Relaxed structures from a DFT study of Hf on Al's site next to Li on Al's site in AlN (P63mc)

They can include metastable forms, forms that only their symmetry keeps from distorting, and reference structures, such as a clean host or a free molecule. Many lattices were held, and may come from another functional. Learned potentials proposed many of the starting structures, and made any amorphous part.

A supercell with the defect (78 Al, 1 Hf, 1 Li and 80 N atoms, charge +1, net moment 2 μB), relaxed in HSE06:
160
Lattice="-12.4285 0 0 6.2142 -5.3817 9.9579 -1.5536 13.4542 0" pbc="T T T"
Al -12.497 1.842 0.038
Al -9.255 1.826 0.027
Al -3.119 1.808 0.002
Al -10.875 4.481 0.001
Al -7.75 4.487 0.003
Al -4.659 4.489 0.001
Al -1.569 4.494 0.003
Al -6.21 7.173 0.001
Al -3.113 7.162 0.002
Al -1.55 9.791 0.026
Al -4.659 9.863 0.004
Al -3.168 12.597 0.037
N -7.633 -0.809 1.847
N -10.883 9.698 1.847
N -4.636 -0.889 1.894
N -1.596 -0.881 1.91
N -11.04 -0.799 1.894
N -9.319 1.787 1.908
N -6.188 1.823 1.895
N -3.11 1.804 1.9
N -0.037 1.834 1.911
N -10.877 4.473 1.899
N -7.76 4.474 1.906
N -4.654 4.497 1.901
N -1.568 4.487 1.901
N -9.306 7.133 1.902
N -0.016 7.134 1.897
N -6.212 7.173 1.906
N -3.11 7.178 1.902
N -7.772 9.867 1.9
N -4.661 9.867 1.907
N -1.55 9.865 1.91
Hf -10.911 11.679 2.306
Al -10.922 0.95 2.494
Al -4.653 0.904 2.49
Al -1.57 0.911 2.509
Al -7.727 0.955 2.497
Al -9.321 3.593 2.494
Al -6.196 3.602 2.496
Al -3.113 3.593 2.499
Al -0.015 3.614 2.503
Al -10.876 6.263 2.486
Al -7.753 6.262 2.497
Al -4.658 6.282 2.498
Al -1.571 6.267 2.499
Al -9.295 8.91 2.481
Al -0.029 8.903 2.495
Al -6.212 8.962 2.492
Al -3.114 8.963 2.499
Al -7.712 11.664 2.486
Al -4.67 11.658 2.502
Al -1.616 11.675 2.494
N -9.326 -1.792 4.393
N -6.214 -1.79 4.381
N -3.112 -1.793 4.395
N -0.016 -1.797 4.393
N -7.766 0.903 4.387
N -4.66 0.895 4.389
N -1.556 0.9 4.4
N 1.546 0.915 4.394
N -9.323 3.588 4.387
N -6.206 3.589 4.396
N -3.111 3.589 4.4
N -0.004 3.596 4.397
N -7.76 6.277 4.406
N -4.659 6.279 4.401
N -1.56 6.279 4.399
N 1.551 6.275 4.384
N -9.325 8.967 4.376
N -6.215 8.965 4.401
N -3.107 8.964 4.395
N -0.002 8.964 4.386
Al -7.755 -0.886 4.985
Al -4.66 -0.894 4.984
Al -1.562 -0.894 4.988
Al 1.527 -0.881 4.976
Al -9.324 1.797 4.98
Al -6.207 1.795 4.982
Al -3.11 1.794 4.984
Al -0.007 1.804 4.99
Al -7.766 4.473 4.968
Al -4.658 4.489 4.999
Al -1.557 4.485 4.986
Al 1.553 4.484 4.981
Al -9.327 7.172 4.964
Al -6.203 7.168 4.989
Al -3.111 7.172 4.999
Al -0.002 7.167 4.979
Al 1.551 9.848 4.984
Al -7.775 9.869 4.962
Al -4.655 9.87 4.969
Al -1.556 9.865 4.979
N -6.225 -3.584 6.86
N -3.099 -3.583 6.865
N 0.007 -3.587 6.875
N 3.108 -3.588 6.875
N -7.77 -0.898 6.874
N -4.662 -0.903 6.881
N -1.553 -0.899 6.883
N 1.551 -0.894 6.872
N -6.213 1.784 6.877
N -3.107 1.784 6.879
N 0 1.795 6.884
N 3.108 1.791 6.877
N -7.769 4.47 6.864
N -4.659 4.483 6.904
N -1.549 4.48 6.881
N 1.558 4.484 6.881
N -9.326 7.182 6.861
N -6.203 7.169 6.923
N -3.108 7.174 6.903
N 0.007 7.176 6.873
Al -7.777 6.267 7.391
Al -6.214 8.983 7.391
Al -6.218 -1.791 7.462
Al -3.104 -1.791 7.465
Al 0.002 -1.792 7.466
Al 3.103 -1.791 7.461
Al -7.77 0.896 7.466
Al -4.658 0.892 7.469
Al -1.55 0.895 7.47
Al 1.553 0.898 7.467
Al -6.218 3.575 7.457
Al -3.096 3.575 7.464
Al 0.004 3.587 7.473
Al 3.106 3.582 7.465
Al -1.541 6.273 7.46
Al 1.555 6.277 7.459
Al -3.1 8.978 7.455
Al 0.001 8.968 7.464
Al 3.105 8.971 7.46
Al -4.644 6.268 7.554
N -4.668 -4.231 9.292
N 4.447 6.159 9.291
N -1.536 -4.467 9.354
N 1.561 -4.485 9.365
N 4.654 -4.477 9.367
N -6.224 -1.777 9.363
N -3.099 -1.784 9.369
N 0.009 -1.791 9.365
N 3.105 -1.79 9.362
N -4.657 0.888 9.37
N -1.54 0.886 9.369
N 1.554 0.895 9.367
N 4.655 0.895 9.364
N -3.075 3.544 9.359
N -6.222 3.561 9.355
N 0.01 3.583 9.374
N 3.102 3.575 9.368
N -4.563 6.219 9.448
N -1.507 6.268 9.354
N 1.557 6.274 9.36
Al -4.64 4.42 9.892
Al -1.546 4.477 9.947
Li -6.188 7.164 9.883
Al -3.047 7.187 9.893
Al 0.02 -3.577 9.954
Al -6.214 1.768 9.954
Al -3.093 1.766 9.957
Al 0.011 7.18 9.955
